[r²SCAN on HSE06 geometries] ZnGaInO4 (P2/m), Hf_In-V_In, Ga and Zn ordered in rows, charge -1, spin 1/2, on the In site with 6 O at a mean 2.19 Å and the In site with 6 O at a mean 2.19 Å, about C1 symmetry, nucleus: In with 6 O at 2.09 to 2.27 Å, 2.23 Å from the atom with the most spin: quadrupole coupling eQVzz/h of ¹¹⁵In = 143 MHz, net spin on the atom (in its Voronoi cell) = -0.006 electrons
[PBEsol on HSE06 geometries] cubic In2O3, Mg_In-V_In, charge -1, spin 1/2, on the In site with 6 O at a mean 2.18 Å and the In site with 6 O at a mean 2.19 Å, about C1 symmetry, nucleus: In with 6 O at 2.11 to 2.47 Å, 2.47 Å from the atom with the most spin: quadrupole coupling eQVzz/h of ¹¹⁵In = 270 MHz, net spin on the atom (in its Voronoi cell) = -0.002 electrons